Crystal	Space group	Case	Functional	Remark	Result
TiN(001)/m-HfO2(010)/TiN(001) stack with 7.5 extra O atoms per nm²	-	Hf atom (bonded to 8 O at 2.08 to 2.38 Å; 3.2 Å into the monoclinic HfO2(010) from the electrode's outer plane) in a stack	r2SCAN ΔSCF	atoms' shifts narrowly missed their lab check; one small model of the interface; the oxide's binding energies are probably too high	difference of the Hf 4f binding energy from that of gaseous HfF4 (the solid's counted from the Fermi level, and the gas's from the vacuum level) -8.46 eV
AlTi	P4/mmm, No. 123	L10 structure, in tension along [001], other stresses relaxed	r2SCAN meta-GGA	-	true tensile stress (at 15% tensile strain) 17.9 GPa; true tensile stress (at 17.5% tensile strain) 20.8 GPa
polar o-ZrO2 co-doped on the cation sublattice with Gd (6.25%) and Ta (6.25%)	-	zero stress, single Zr28Gd2Ta2O64 SQS, single domain, axis 1 ∥ long axis, axis 3 ∥ P (fluorite reference)	r2SCAN meta-GGA	not checked against measurements	elastic constant C11 335 GPa; elastic constant C22 378 GPa; elastic constant C33 368 GPa; elastic constant C23 124 GPa; elastic constant C13 99 GPa; elastic constant C12 130 GPa
one N atom replacing one O atom in amorphous In-Ga oxide (In:Ga atomic ratio 1:5)	-	site: O, original first shell: 3 Ga at 1.91/2.06/2.07 Å + 1 In at 2.33 Å	HISS	a learned potential made the glass; not checked against measurements, and a related check on crystals missed; one site in one model	transition level below conduction band (+1/-1) 2.06 eV; transition level above valence band (+1/-1) 2.12 eV
thermal ALD of Mo3Si on Si-terminated Mo3Si(110) from Mo(N(CH3)2)4, then SiH3N(CH3)2	-	doses: 10 Pa for 2 s then 100 Pa for 10 s, with 5 s purges	a mean-field microkinetic model on r2SCAN+rVV10//rev-vdW-DF2 (worse than guessing on published processes)	this model missed its lab check; growth from the precursor alone may be false; the model has no sink for the precursor's carbon, so any that stays limits growth; saturation is unsure, as dense layers rebuild the surface; no growth of Mo3Si, with solid C favoured; that may be false, as this functional puts deposition too far uphill; not yet steady	net Mo growth per cycle (100 °C) 0.030 atoms/nm²; net Si growth per cycle (100 °C) 0.061 atoms/nm²
amorphous InGaZnO4	-	O atom (bonded to 1 Ga and 2 Zn; 2.97 Å from the defect) at interstitial H (charge +1; as a hydroxyl; nearest metals Ga at 2.4 Å, In at 2.6 Å, Ga at 2.8 Å, Ga at 2.9 Å and Zn at 3.0 Å)	r2SCAN meta-GGA	not checked against measurements; a learned potential made the glass; includes a lasting rearrangement of the glass; without the cell's charged background, about 0.2 eV higher per unit of positive charge; with the core hole its sign may differ	initial-state O 1s binding-energy shift (relative to its element's mean in the defect-free film) -0.10 eV; initial-state O 1s binding-energy shift (relative to the same atom without the defect) 0.08 eV
shorted MIM capacitor with a wurtzite Al0.67Sc0.33N(0001) dielectric and Rh(111) electrodes	-	8 cation planes thick, ordered alloy with zigzag chains of the rarer cation, fcc Rh strained to fit the film, abrupt single-domain model, at the interface that the polarization points away from	r2SCAN+rVV10	not checked against measurements	areal density of contacts from the film's Sc to the electrode's Rh 15.7 per nm²; shortest length of contacts from the film's Sc to the electrode's Rh 2.67 Å; mean length of contacts from the film's Sc to the electrode's Rh 3.18 Å
phosphosilicate glass with one P to eight Si (modelled as Si32P4O74)	-	reaction P-O + NH3 → P-NH2 + H-O of one molecule with one P-O bond, at one 1.55 Å bond picked as typical, with the attacked P bonded to 4 O, and the leaving O to 1 P and 1 Si at an angle of 147° to the bond, with the molecule beside it, before it reacts	r2SCAN+rVV10	the glass is a bond-switching model	distance from the attacked P to the leaving O 1.55 Å; distance from the attacked P to the molecule's N 4.30 Å; distance from the molecule's N to the transferred H 1.02 Å; distance from the leaving O to the transferred H 3.56 Å